Calculated properties

NiGeO3 (0001) (R-3) (13.6 Å thin film) was studied in hybrid DFT (HSE06), where its largest local magnetic moment (spin contribution) equals 1.745 μ_B.

Within DFT (r2SCAN), PuCoC2 (010) (Amm2) (6.7 Å thin film) (remark: doubtful) is found to have a net magnetization of 1.19 μB per atom.